Bi3Te2S [P-3m1] | r2SCAN+rVV10 (remark: may be too low, without LO-TO splitting) | maximum phonon wavenumber: 213 cm^-1
Na2NpPuN4 [P2/m], at 300 K | DFT-r2SCAN | force from third-order IFCs as % of that from second-order IFCs at classical thermal displacements: 14 | Γ_4ph as a percentage of Γ_total for heat-carrying phonons: 8 | coherence contribution to lattice thermal conductivity in percent: 4